Q: What does optB88-vdW on rev-vdW-DF2 geometries give for an ordered monolayer of the carboxylic acid C7H5F9O2 (R-COOH → RCOO* + H*, R = 1H,1H,2H,2H-perfluorohexyl, H* on a surface anion) on bare GaN(10-10) (2.03 molecules per nm², 1 per cell) (remark: not checked against measurements)?
A: The grafting energy per molecule from the vapour onto the ungrafted surface (favourable when negative) is -4.38 eV.

Q: What does r2SCAN+rVV10 on rev-vdW-DF2 geometries give for an ordered monolayer of the phosphonic acid C12H11O3P (R-PO(OH)2 → RPO3H* + ½ H2, R = biphenyl-4-yl) on (0001) face of bare cobalt (3.81 molecules per square nanometre, with 2 in the computational cell) (remark: not checked against measurements)?
A: The grafting energy per molecule from the vapour onto the ungrafted surface (favourable when negative) is -2.42 eV and the φ (uncoated substrate) is 5.12 eV.

Task: estimate the BEEF-vdW on rev-vdW-DF2 geometries result for an ordered monolayer of the phosphonic acid C11H23O3P (R-PO(OH)2 → RPO3H* + H*, R = undec-10-enyl, H* on a surface anion) on clean rutile SnO2 (110) surface (3.11 molecules per square nanometre, with 2 in the computational cell) (remark: not checked against measurements; sensitive to the slab's thickness; a proton has passed between the heads, so the equation gives their average form).
Answer: grafting energy per molecule from the vapour onto the ungrafted surface (favourable when negative) -3.40 eV

Q: What does r2SCAN+rVV10 on rev-vdW-DF2 geometries give for an ordered monolayer of the thiol C11H22S (R-SH → RS* + ½ H2, R = undec-10-enyl) on (111) face of bare gold (5.49 molecules per square nanometre, with 2 in the computational cell) (remark: not checked against measurements; without the metal adatoms that real thiolates bind; without the herringbone reconstruction)?
A: The grafting energy per molecule from the vapour onto the ungrafted surface (favourable when negative) is -1.34 eV.

Task: estimate the BEEF-vdW on rev-vdW-DF2 geometries result for an ordered monolayer of the carboxylic acid C13H10O2 (R-COOH → RCOO* + H*, R = biphenyl-4-yl, H* on a surface anion) on bare wurtzite ZnO(10-10) (3.98 molecules per nm², 2 per cell) (remark: not checked against measurements).
Answer: grafting energy per molecule from the vapour onto the ungrafted surface (favourable when negative) -2.31 eV

Task: estimate the rev-vdW-DF2 result for an ordered monolayer of the thiol C11H24S (R-SH → RS* + ½ H2, R = undecyl) on (111) face of bare iridium (4.49 molecules per square nanometre, with 2 in the computational cell) (remark: not checked against measurements; a thicker slab probably binds a little more strongly).
Answer: grafting energy per molecule from the vapour onto the ungrafted surface (favourable when negative) -2.59 eV and reaction energy per unit area relative to the uncoated surface and gas-phase molecules (negative = favorable) -11.6 eV/nm²

Task: estimate the rev-vdW-DF2 result for an ordered monolayer of the amine C8H19N (R-NH2 → RNH2*, R = octyl) on pristine (010) surface of β-Ga2O3 (4.37 molecules per square nanometre, with 3 in the computational cell) (remark: not checked against measurements; the uncoated surface has a lower, rebuilt form; includes a rearrangement of the surface).
Answer: grafting energy per molecule from the vapour onto the ungrafted surface (favourable when negative) -2.17 eV and reaction energy per unit area relative to the uncoated surface and gas-phase molecules (negative = favorable) -9.5 eV/nm²

Q: What does optB88-vdW on rev-vdW-DF2 geometries give for an ordered monolayer of the phosphonic acid C18H39O3P (R-PO(OH)2 → RPO3* + H2, R = octadecyl) on bare NiAl(110) (4.33 molecules per nm², 1 per cell) (remark: not checked against measurements)?
A: The grafting energy per molecule from the vapour onto the ungrafted surface (favourable when negative) is -4.46 eV.